uncovered (111) face of copper, C atom (in C2H5N; bonded to 3 H and N) of the adsorbed product of the step NMe2* → MeN=CH2* + H* (earlier: NMe2 is adsorbed alone), coverage 1.14 per nm²; PBEsol ΔSCF on r2SCAN+rVV10 geometries (remark: not checked against measurements; the product may have lower forms); core-level C 1s binding-energy shift (relative to C bonded to 3 H and N in gaseous HNMe2, after adding the adsorbate-free surface's work function): -0.63 eV
hydroxylated α-Al2O3(0001) surface with 15.3 bridging OH groups per nm², C atom (in C8H17Cu2N2; bonded to H, N and 2 C; one of 2 alike) of the adsorbed product of the step O-H* + [Cu(iPr-amd)]2 → O-Cu2(iPr-amd)* + HiPr-amd (iPr-amd = N,N'-diisopropylacetamidinato), coverage 0.73 per nm²; PBEsol ΔSCF on r2SCAN+rVV10 geometries (remark: not checked against measurements; the product may have lower forms); core-level C 1s binding-energy shift (relative to C bonded to H, N and 2 C in gaseous [Cu(iPr-amd)]2): -0.56 eV
silicon (100) surface (2×1) whose dimers each carry one hydrogen atom and one NH2 group, with all the groups on the same side of the row, C atom (in C4F6; bonded to 2 F and C, and to N of the surface; one of 2 alike) of reacted hexafluorobutadiene (turned into C4H4F6N2 (with H4N2 from the slab, on Si)), coverage 0.85 per nm²; r2SCAN ΔSCF on r2SCAN+rVV10 geometries (remark: not checked against measurements; other products may be lower); ΔBE(C 1s) vs. C bonded to 2 F and C in C4F6(g): -1.58 eV; initial-state C 1s CLS vs. C with 2 F and one C as nearest neighbors in C4F6 vapor: -0.38 eV; core-hole screening contribution to the C 1s binding energy shift with respect to C bound to 2 F and another C in gaseous C4F6: -1.20 eV
HfO2(-111) (monoclinic, hydroxylated, 2.3 terminal OH + 2.3 bridging OH + 2.3 H2O per nm²), C atom (bonded to O and 2 C, and to O of the surface) of intact adsorbed hexafluoroacetylacetone (enol), coverage 0.76 per nm²; HSE06 ΔSCF on r2SCAN+rVV10 geometries (remark: not checked against measurements; at best metastable, as a reacted form is lower; a bond of the surface opens); XPS chemical shift of C 1s referenced to C bound to O and 2 C in gaseous Hhfac, with bond lengths to heavy atoms of 1.31, 1.36 and 1.52 Å: -0.90 eV